Simulation summary

1. MgHg4S4Se [R3m], +1.6% biaxial strain in the (0001) plane: PBEsol+D3(BJ) (remark: doubtful: the gap is so narrow that the bands may be crossed or inverted) theoretical band gap 0.03 eV